{"compound": "gas-phase electron-impact dissociative ionization OsI + e⁻ → I⁺ + Os + 2e⁻", "method": "CCSD(T)//ωB97X-D3(BJ)", "remark": "not checked against measurements; includes a large, rough spin-orbit shift", "thermodynamic energy threshold E_thr at 0 K [eV]": 12.46}
{"compound": "B1 magnesia", "system": "substitutional Sc on the Mg site, net charge +1 e", "method": "DFT-r2SCAN", "Sc–O distance to the 6 nearest O neighbors [Å]": 2.10, "Sc–O bond-stretching stiffness for each of the 6 O atoms closest to Sc [eV/Å²]": 4.1}
{"compound": "titanium monocarbide (TiC)", "space_group": "Fm-3m", "system": "slip by 1/6[-1-12] on the (111) plane", "method": "LDA on r2SCAN geometries", "remark": "not checked against measurements", "generalised stacking fault energy at complete slip, with relaxation restricted to the normal direction [mJ/m²]": 3051}
{"compound": "free pair of neutral neon and ruthenium atoms", "system": "lowest of the calculated electronic states", "method": "scalar-relativistic r2SCAN", "E(next) − E(lowest) for the electron configurations found at R = 0.2 Å [eV]": 0.77, "E(next) − E(lowest) for the electron configurations found at R = 0.25 Å [eV]": 0.72, "E(next) − E(lowest) for the electron configurations found at R = 0.3 Å [eV]": 0.09, "E(next) − E(lowest) for the electron configurations found at R = 0.35 Å [eV]": 0.30, "E(next) − E(lowest) for the electron configurations found at R = 0.45 Å [eV]": 0.95, "E(next) − E(lowest) for the electron configurations found at R = 0.8 Å [eV]": 0.84}
{"compound": "a-InGaZnO (In:Ga:Zn = 4:2:3)", "system": "Zn atom (neighbours O at 1.89, 1.96, 1.99 and 2.03 Å; nearest metal Zn at 2.94 Å), undefected host, quenched structure no. 6", "method": "LAK ΔSCF on r2SCAN geometries", "remark": "not checked against measurements; a learned potential made the glass", "Zn 2p core-level shift (CLS) from the mean Zn binding energy in the pristine film [eV]": -0.30}
{"compound": "vapor-phase elimination of atomic F from GeFI to give GeI", "method": "PBE0-D3(BJ)//ωB97X-D3(BJ)", "remark": "not checked against measurements", "bond dissociation energy (BDE) at 0 K [eV]": 5.14}
{"compound": "low-density a-InGaZnO₄ (ρ = 4.75 g/cm³)", "system": "In atom (bonded to 5 O; 2.62 Å from the defect) at interstitial H (charge +1; as a hydroxyl; nearest metals Ga at 2.4 Å, In at 2.6 Å, Zn at 2.8 Å, Ga at 3.2 Å and Zn at 3.3 Å)", "method": "DFT-r2SCAN", "remark": "not checked against measurements; a learned potential made the glass; without the cell's charged background, about 0.2 eV higher per unit of positive charge; with the core hole its sign may differ", "initial-state In 1s core-level shift (CLS) from the mean In binding energy in the defect-free film [eV]": -0.23, "change in the atom's initial-state In 1s binding energy on introducing the defect [eV]": 0.48}
{"compound": "orthorhombic antipolar Hf₀.₅Zr₀.₅O₂ (space group No. 61, Pbca) containing indium on 12.5% and niobium on 12.5% of its cation sites", "system": "fully relaxed Hf₁₂Zr₁₂In₄Nb₄O₆₄ supercell, one special quasi-random structure", "method": "HSE06 on r2SCAN+rVV10 geometries", "remark": "not checked against measurements", "calculated electronic band gap (counting any defect levels) [eV]": 4.5}
{"compound": "amorphous indium zinc oxide with an atomic In:Zn ratio of 1:1", "system": "In atom (neighbours O at 2.05, 2.14, 2.17, 2.23 and 2.42 Å; H at 2.12 Å; nearest metal Zn at 3.03 Å; 2.12 Å from the defect) at an O vacancy holding two H (charge +1; as two H on metals; the missing O was bonded to 2 In and 1 Zn; nearest metals Zn at 1.8 Å, In at 2.1 Å, In at 2.2 Å, In at 3.2 Å and In at 3.4 Å)", "method": "LAK on r2SCAN geometries", "remark": "a learned potential made the glass; the structure isn't a minimum in HSE06; this form is never the stable one in HSE06", "spin-up minus spin-down s-electron count in the atomic PAW sphere [electrons]": -0.002, "np↑ − np↓ within the atomic PAW sphere [electrons]": -0.001, "l = 2 spin population in the atom's PAW augmentation sphere [electrons]": 0.002}
{"compound": "fcc Ir", "space_group": "Fm-3m", "system": "Au migration by the vacancy mechanism, path: the lowest for long-range travel, on Ir's site, paired with a vacancy of Ir", "method": "DFT-r2SCAN", "remark": "the same calculation in PBEsol missed its lab check", "minimum eigenvalue of ΔPij = Pij(saddle) − ⟨Pij(ground state)⟩, averaged over orientations, P being the elastic dipole tensor (positive for expansion) [eV]": -1.9, "middle principal value of the elastic dipole difference between the transition state and the orientational average of the ground state, positive for expansion [eV]": 6.9, "largest principal value of the saddle-point elastic dipole tensor relative to the orientationally averaged ground-state dipole tensor (positive for lattice expansion) [eV]": 20.4}
{"compound": "AuLa₂", "space_group": "Pnma", "system": "relaxed using the r2SCAN functional, b the shortest axis and c the longest", "method": "PBEsol + Boltzmann transport with a constant relaxation time", "remark": "the same calculation in r2SCAN missed its lab check on Hall coefficients for a constant mean free path; a component's sign depends on the scattering that is assumed; so anisotropic that a polycrystal's value can lie far from the mean", "ordinary RH (B ∥ a, B → 0, 295 K) [×10⁻¹⁰ m³/C]": 1.37, "ordinary low-field Hall coefficient RH for B ∥ b at 295 K (negative for electrons) [×10⁻¹⁰ m³/C]": 4.57, "ordinary part of the weak-field Hall coefficient at 295 K for H//c (RH < 0 if electron-like) [×10⁻¹⁰ m³/C]": 0.559, "directional mean of the ordinary Hall coefficient for ωcτ ≪ 1 at 295 K (RH < 0 for electrons) [×10⁻¹⁰ m³/C]": 2.17}
{"compound": "gas-phase dissociative ionization e⁻ + CH2=C=O → CO⁺ + CH2 + 2 e⁻", "system": "parent molecule: ketene", "method": "CCSD(T)//ωB97X-D3(BJ)", "thermodynamic energy threshold E_thr at 0 K [eV]": 17.26}
{"compound": "Al(CH₃) on RhAl(110) with mixed Al/Rh termination", "system": "surface cell area 1.01 nm²", "method": "rev-vdW-DF2", "remark": "not checked against measurements; at best metastable in rev-vdW-DF2; a forced packing, past saturation", "E_f per adsorbate at 10.9 nm⁻² (average, referenced to Al(s), CH₄(g) and H₂(g)) [eV]": 0.07, "E_f per adsorbate at 11.9 nm⁻² (average, referenced to Al(s), CH₄(g) and H₂(g)) [eV]": 0.41}
{"compound": "Σ3 [1-10] asymmetric tilt grain boundary with (77-5)/(-1 -1 11) boundary planes in fcc Rh", "method": "DFT-r2SCAN", "remark": "not checked against measurements", "work of separation of the interface [J/m2]": 3.90}
{"compound": "gas-phase ligand exchange Rh(cod)Cp + AlH3 → RhH(cod) + AlH2Cp", "system": "cod: 1,5-cyclooctadiene", "method": "ωB97X-D3(BJ)", "newly formed Rh–H bond distance in product 1 [Å]": 1.59, "Mayer's bond order for the new rhodium-hydrogen bond in the first-listed product": 0.89, "Hirshfeld charge of Rh in the first product [e]": 0.26, "newly formed Al–C bond distance in product 2 [Å]": 2.23, "Mayer bond order between the newly bonded Al and C atoms in the second product": 1.88, "charge on the aluminum centre in the second product by Hirshfeld partitioning [e]": 0.40}
{"compound": "free-standing (010) nanosheet of β-Ga₂O₃ (C2/m) containing 10 layers of cations", "system": "Miller indices referred to a 12.2 × 3.0 × 5.8 Å cell, 7 HF adsorbed per 69 Å² surface cell on each side", "method": "r2SCAN+rVV10", "remark": "not checked against measurements", "avg. bond length (cation layer no. 1 from the surface, top/bottom avg.) [Å]": 1.934, "avg. bond length (cation layer no. 2 from the surface, top/bottom avg.) [Å]": 1.919, "avg. bond length (cation layer no. 3 from the surface, top/bottom avg.) [Å]": 1.930, "avg. bond length (cation layer no. 4 from the surface, top/bottom avg.) [Å]": 1.928, "avg. bond length (cation layer no. 5 from the surface, top/bottom avg.) [Å]": 1.930}
{"compound": "a parallel bilayer of MoS2 sliding from AbA BcB to AbA CaC stacking", "system": "under a vertical pressure of 1 GPa, sites lettered from the bottom, anions in capitals", "method": "rev-vdW-DF2", "remark": "not checked against measurements; sensitive to the choice of valence shells", "sliding energy barrier [meV per unit cell]": 22.40, "sliding energy barrier per unit area [meV Å⁻²]": 2.585, "maximum interlayer shear stress [MPa]": 715}
{"compound": "first transition state in the aqueous oxidation of the Si-H bond of SiH2F-H by peracetic acid", "system": "3 further explicit waters, etchant at 1 mol/L, multistep oxidation; at this point: Si-O forms and H transfer", "method": "ωB97M-V/SMD//B3LYP-D4", "Si–H(leaving group) Wiberg bond index": 0.90, "IAO charge on the central Si atom [e]": 1.06, "charge of the departing H atom in the intrinsic atomic orbital basis [e]": -0.19, "Wiberg bond index (WBI) for the incipient Si–O bond": 0.26}
{"compound": "non-crystalline SiCN hydrogenated to 39 at.% H (cell formula Si₃₆N₂₂C₂₈H₅₄)", "system": "reaction Si-CH3 + HBr → Si-Br + CH4 of one molecule with one Si-CH3 bond, one bond selected for low E_product, r = 1.87 Å, θ(Si–C–X) = 110°/111°/113°, nearest neighbors of attacked Si: 2 N and 2 C, of leaving C: 3 H and 1 Si", "method": "rev-vdW-DF2 on r2SCAN+rVV10 geometries", "remark": "barely checked against measurements; the glass is a bond-switching model; probably about 0.2 eV too low, to judge by coupled cluster on molecules", "transition state energy ETS (referenced to the free gas and pristine glass) [eV]": 0.77, "activation energy relative to the molecule's lowest-energy state next to the bond [eV]": 0.50}
{"compound": "the reaction SiHCl2* → SiCl2* + H* on Si-terminated CoSi2(111)", "method": "RPBE//rev-vdW-DF2", "activation energy from the adsorbed reactant [eV]": 0.33}
{"compound": "cyclo[CH2CH2CH2CH2CH2] adsorbed on Al/Sc-terminated Al3Sc(111)", "method": "detailed balance with unit sticking on rev-vdW-DF2", "remark": "this method missed its lab check on binding energies", "log10 of the thermal desorption rate constant k_des in s⁻¹ at 200 °C": 11.7, "log10 of the thermal desorption rate constant k_des in s⁻¹ at 300 °C": 12.4, "log10 of the thermal desorption rate constant k_des in s⁻¹ at 400 °C": 12.9}
{"compound": "Al monomer on Pt(111)", "method": "r2SCAN+rVV10", "remark": "the program warned about an electronic state", "shortest interatomic distance to Pt at the equilibrium adsorption site (lowest in energy) [Å]": 2.39, "vertical adatom height in the most favourable adsorption site, referenced to the clean surface's outermost atom [Å]": 1.75, "net Bader charge at the lowest-energy adsorption site [e]": 1.56, "absolute value of the Hirshfeld-projected spin moment on the adatom, most stable site [Bohr magnetons]": 0.00, "energy in the hcp hollow less that in the fcc hollow [eV]": -0.047}
{"compound": "amorphous HfO₂ surface bearing 6.7 OH groups per nm²", "system": "reaction O-H* + HfCp(NMe2)3 → O-Hf(C5H5)(NMe2)2* + HNMe2 (HfCp(NMe2)3 = (cyclopentadienyl)tris(dimethylamido)hafnium) at a full inhibitor layer of 2,2,6,6-tetramethyl-3,5-heptanedione (enol) (bound by Hthd + OH* → C11H19O2* + H2O; 1.7 per nm²), less one molecule per cell,, 10 Pa gas pressure, 1.19 nm² cell", "method": "transition-state theory on ωB97M-V//r2SCAN+rVV10", "remark": "not checked against measurements; one patch of a glass that a learned potential made; with estimated vibrations", "Arrhenius activation energy for reaction from the adsorbed state (250 °C) [eV]": 0.19, "log10(k/s⁻¹) from the adsorbed state at 250 °C": 9.2, "log10 of the backward rate constant (s⁻¹) at 250 °C": 10.0, "lg of the reactive collision probability at the surface at 250 °C": 0.0}
{"compound": "gas-phase dissociation Zr(MeCp)Me → Zr(MeCp) + CH3", "method": "r2SCAN-D4//ωB97X-D3(BJ)", "remark": "not checked against measurements; a ground state's spin is unsure", "bond dissociation energy (BDE) at 0 K [eV]": 2.86}
{"compound": "4H-SiC", "space_group": "P63mc", "system": "Co on Si's site, 4H polytype, charge 0, spin 1/2, on the hexagonal site of Si, about Cs symmetry, nucleus: Si with 4 C at 1.88 to 1.90 Å, 3.06 Å from the atom with the most spin, mean of 4 alike", "method": "PBEsol on HSE06 geometries", "remark": "may be spin-contaminated", "local spin population from Voronoi analysis [electrons]": 0.003}
{"compound": "single Co adatom on a 1-ML pseudomorphic Al overlayer on Ru(0001)", "method": "r2SCAN+rVV10", "remark": "not checked against measurements; functionals disagree on its spin; the added element's arrangement is assumed", "minimum activation energy for surface diffusion by hopping [eV]": 0.254}
{"compound": "a-InGaZnO (In:Ga:Zn = 3:1:2)", "system": "Zn atom (bonded to 4 O at 1.94 to 2.01 Å), undefected host, quenched structure no. 2", "method": "LAK on r2SCAN geometries", "remark": "such values missed their lab check; a learned potential made the glass", "QCC C_Q for Zn-67 [MHz]": 14.2}
{"compound": "W(110) (clean surface)", "system": "methoxo(methyl)bis(methylcyclopentadienyl)hafnium adsorbed on a full inhibitor layer of 3-hexyne (bound by hexyne → C6H9* + ½ H2; 3.4 per nm²), 1.48 nm² supercell", "method": "transition-state theory on optB88-vdW//r2SCAN+rVV10", "remark": "not checked against measurements; with estimated vibrations", "Arrhenius activation energy of molecular desorption at 250 °C [eV]": 0.81, "log10 k_des (k_des in s⁻¹) for desorption of the intact molecule at 150 °C": 9.1, "log10 k_des (k_des in s⁻¹) for desorption of the intact molecule at 250 °C": 11.0, "log10 k_des (k_des in s⁻¹) for desorption of the intact molecule at 350 °C": 12.2}
{"compound": "H-terminated Si(100)-(2×1), one H per surface dimer atom", "system": "reaction Si-H* + Hf(NEtMe)4 → Si-Hf(NEtMe)3* + HNEtMe (Hf(NEtMe)4 = tetrakis(ethylmethylamido)hafnium), 10 Pa gas pressure, 1.18 nm² cell", "method": "transition-state theory on rev-vdW-DF2//r2SCAN+rVV10", "remark": "this method missed its lab check on sticking probabilities; crowded by its periodic images", "log10(net TOF / s⁻¹) at 150 °C, without competing reactions": -3.3, "log10(net TOF / s⁻¹) at 250 °C, without competing reactions": -3.6, "log10(net TOF / s⁻¹) at 350 °C, without competing reactions": -3.8, "log10(net TOF / s⁻¹) at 450 °C, without competing reactions": -3.9}
{"compound": "TiN(100) (clean surface)", "system": "reaction [C4H9O3P]H* + Ru(EtCp)(dmpd) → [C4H9O3P]Ru(EtCp)* + Hdmpd (Ru(EtCp)(dmpd) = (2,4-dimethylpentadienyl)(ethylcyclopentadienyl)ruthenium) at a full inhibitor layer of butylphosphonic acid (bound by BuPO3H2 → PC4H10O3* + ½ H2; 5.6 per nm²), 1.78 nm² supercell", "method": "optB88-vdW//r2SCAN+rVV10", "remark": "not checked against measurements; from a constrained structure, not a true saddle; its electronic state is in doubt", "transition-state energy relative to the adsorbed state [eV]": 8.81}
{"compound": "slab model of the orthorhombic Pca21 ZrO₂ (011) surface (free-standing, 4 cation layers)", "system": "polar axis along c, clean surfaces, labeled by the as-cut polarization", "method": "PBEsol on r2SCAN+rVV10 geometries", "remark": "not checked against measurements", "bulk energy of the parent phase with respect to monoclinic P21/c bulk [meV per cation]": 52.3}
{"compound": "dehydrated a-SiO₂ (1.4 free OH nm⁻², strained and exposed Si)", "system": "reaction [C4H9S]* + MoCl5 → Cl* + [C4H9S]MoCl4 at a full inhibitor layer of butanethiol (bound by BuSH → C4H9S* + H*; 0.7 per nm²), 1.45 nm² supercell", "method": "r2SCAN+rVV10", "remark": "an unconfirmed saddle; one patch of a glass that a learned potential made; the slab has a lower form", "Bader partial charge on the reacting Si atom in the transition-state structure [e]": 3.21, "Bader partial charge on the reacting S atom in the transition-state structure [e]": -0.38, "Bader partial charge on the reacting Mo atom in the transition-state structure [e]": 1.99, "Bader partial charge on the reacting Cl atom in the transition-state structure [e]": -0.71}